1. Ta2Ni3 (P4/nmm), (110) surface, 8.9 Å film: optPBE-vdW work function 4.84 eV
2. BaYPt2P2 (P-3m1), neutral Y vacancy, 24-atom cell: HISS+SOC density of states within about 0.4 eV of the Fermi level 0.374 states/eV per atom
3. Mn4GeS8 (F-43m), (001) surface, 4.6 Å film: DFT-HSE06 largest spin moment on one atom 4.028 μB
4. Ag4Al5(001) surface (P-1, triclinic), 13.5 Å thick: DFT-HSE06 work function 4.38 eV
5. CdPb3S4(100) surface (Imm2, orthorhombic), 6.1 Å thick: SG4 ionization potential 4.68 eV
6. CdCu2S2Se2Sn (Fmm2, orthorhombic), I-for-Se substitution, 1 of 8 replaced: BLYP (remark: doubtful: it includes the strain energy of another functional's geometry) substitution energy 0.61 eV
7. InMg2N (P6_3/mmc, hexagonal): DFT-r2SCAN volume 17.0 Å³ per atom
8. trigonal GST-147, C-for-Ge substitution, 1 of 4 replaced: rVV10 substitution energy 4.26 eV